{"formula": "Ca₃Zn₂As₂H₄", "sg": "R3̄m, rhombohedral", "xc": "G0W0 from r²SCAN (with r²SCAN's spin-orbit coupling added)", "smallest direct bandgap in single-shot GW (G₀W₀) with spin–orbit effects [eV]": 2.09, "theoretical difference between the direct and fundamental band gaps (G0W0+SOC) [eV]": 0.54}
{"formula": "β-KBiP₂Se₆", "xc": "G0W0 from r²SCAN (with r²SCAN's spin-orbit coupling added)", "smallest direct bandgap in single-shot GW (G₀W₀) with spin–orbit effects [eV]": 2.22, "theoretical difference between the direct and fundamental band gaps (G0W0+SOC) [eV]": 0.06}
{"formula": "TeSO₅", "sg": "Cc, monoclinic", "xc": "G0W0 from r²SCAN (with r²SCAN's spin-orbit coupling added)", "smallest direct bandgap in single-shot GW (G₀W₀) with spin–orbit effects [eV]": 5.96, "theoretical difference between the direct and fundamental band gaps (G0W0+SOC) [eV]": 0.09}
{"formula": "LiBaAgSe₂", "sg": "P3m1, trigonal", "xc": "G0W0 from r²SCAN (with r²SCAN's spin-orbit coupling added)", "smallest direct bandgap in single-shot GW (G₀W₀) with spin–orbit effects [eV]": 2.43, "theoretical difference between the direct and fundamental band gaps (G0W0+SOC) [eV]": 0.00}
{"formula": "ordered chalcopyrite ZnSnP₂", "xc": "G0W0 from r²SCAN (with r²SCAN's spin-orbit coupling added)", "smallest direct bandgap in single-shot GW (G₀W₀) with spin–orbit effects [eV]": 1.64, "theoretical difference between the direct and fundamental band gaps (G0W0+SOC) [eV]": 0.00}
{"formula": "NaCa2BiH2", "sg": "Cmcm", "xc": "G0W0 from r²SCAN (with r²SCAN's spin-orbit coupling added)", "smallest direct bandgap in single-shot GW (G₀W₀) with spin–orbit effects [eV]": 2.15, "theoretical difference between the direct and fundamental band gaps (G0W0+SOC) [eV]": 0.08}
{"formula": "YOBr", "sg": "P4/nmm", "xc": "G0W0 from r²SCAN (with r²SCAN's spin-orbit coupling added)", "smallest direct bandgap in single-shot GW (G₀W₀) with spin–orbit effects [eV]": 6.61, "theoretical difference between the direct and fundamental band gaps (G0W0+SOC) [eV]": 0.00}
{"formula": "NaBiF₄", "sg": "I4₁/a, tetragonal", "xc": "G0W0 from r²SCAN (with r²SCAN's spin-orbit coupling added)", "smallest direct bandgap in single-shot GW (G₀W₀) with spin–orbit effects [eV]": 6.93, "theoretical difference between the direct and fundamental band gaps (G0W0+SOC) [eV]": 0.14}